Simulation summary

SiC (space group F-43m), O on C's site at the antiphase boundary on (110), after sliding sideways from the ideal structure, charge 0
functional: r²SCAN
remark: not checked against measurements
segregation energy at the site closest to the fault plane (negative = bound): -1.844 eV